Computed values

Compound & Space group & System & Functional & Remark & Result \\
\hline
Y2Au2Te & No. 38 & - & LDA & - & average DOS within approximately ±0.4 eV of the Fermi level 0.808 states/eV per atom \\
Pb2HgZn3O6 & No. 156 & - & r2SCAN & - & mh* (harmonic average over directions) 3.359 m₀ \\
CuSi2 & No. 123 & - & SCAN & - & average DOS within approximately ±0.2 eV of the Fermi level 0.296 states/eV per atom; mean Fermi velocity ⟨vF⟩ 12.39 10⁵ m/s \\
ordered Si1.5Ge0.5C & No. 119 & - & r2SCAN & - & a 3.285 Å; lattice parameter c 14.68 Å; D_calc 3.793 g/cc; nearest-neighbor distance averaged over all atoms 1.999 Å; min. Ge–1NN distance 2.297 Å; first-shell Ge bond distance (max.) 2.297 Å \\
WTaC2 & No. 25 & - & HSE06 & - & formation energy per atom -0.20 eV/atom \\
Na2TaBiO6 & No. 146 & (0001) in-plane biaxial strain of -0.8% & r2SCAN & - & volume 12.3 Å³ per atom \\
Pd3Pt3Ag2 & No. 12 & - & r2SCAN & - & D_calc 15.01 g/cc; nearest-neighbor distance averaged over all atoms 2.771 Å; a 7.835 Å; lattice parameter b 8.026 Å; lattice parameter c 5.543 Å; conventional unit cell angle β 134.7 deg \\
Zr2PN & No. 123 & - & PBEsol & - & compression modulus 182 GPa \\
Sr2MgBN3 & No. 123 & - & PBEsol & - & formation energy per atom -0.85 eV/atom \\
LaTi2Ir3 & No. 123 & - & PBEsol & doubtful & average DOS within approximately ±0.2 eV of the Fermi level 0.397 states/eV per atom \\
Mn2AlGe & No. 107 & uniaxial [110] strain of +2%, laterally clamped & r2SCAN+rVV10 & - & mean Fermi velocity ⟨vF⟩ 2.047 10⁵ m/s; energy difference ΔE with respect to the unstrained lattice 4.904 meV per atom; uniaxial stress (+ tensile, − compressive) 5.861 GPa \\
tetradymite (Bi2Te2S) & No. 166 & +3.6% [11-20]/[0001] shear strain & BEEF-vdW & without LO-TO splitting & highest-frequency Γ mode without LO–TO splitting 191 cm⁻¹ \\
Cd2HgZnTe4 & P-4m2 & - & Stillinger-Weber (force field) & - & C44 20.59 GPa; Poisson's ratio (Voigt–Reuss–Hill average) 0.321; polycrystalline longitudinal sound velocity 3.291 km/s; S-wave velocity of the polycrystalline material 1.691 km/s; elastic Debye temperature θD 176.8 K \\
Ti3Zn2Sn & No. 123 & - & r2SCAN & - & formation energy per atom -0.20 eV/atom \\
BaLuTe2 & R-3m & on the lattice of BaLaTe2 & r2SCAN & - & phonon-limited in-plane resistivity ρab at 300 K 39.42 uOhm cm; ρph(300 K) along c 49.56 uOhm cm; λ 0.370; electronic MFP λe (T = 300 K) 5.909 nm \\
PbGe3 & R-3m & - & r2SCAN & - & frequency of the lowest Γ-point optical mode (negative values denote imaginary frequencies) 26.95 cm⁻¹ \\